Simulation summary

According to PBEsol on HSE06 geometries, the point defect La_Hf in ordered Hf0.5Zr0.5O2 in #7 (polar orthorhombic phase, Hf and Zr in alternate (001) planes, charge +1, spin 1, about C1 symmetry, nucleus: Zr with 7 O at 2.03 to 2.28 Å, 7.62 Å from the atom with the most spin) (remark: a lower, rearranged state exists; the defect's images may have set the spin's place; the isotropic part lacks core polarization) has a ⁹¹Zr dipolar hyperfine term T (A∥ = a_iso + 2T) of -2.95 MHz.

At the DD-PBE0 on HSE06 geometries level, the point defect C_O in monoclinic zirconia (charge -1, spin 1/2, on the O site with 4 Zr at a mean 2.21 Å, about C1 symmetry, nucleus: Zr with 6 O at 2.10 to 2.25 Å and 1 C at 2.24 Å, 2.24 Å from the atom with the most spin) (remark: this charge is never the stable one; the isotropic part lacks core polarization) shows a ⁹¹Zr dipolar hyperfine term T (A∥ = a_iso + 2T) of 0.52 MHz.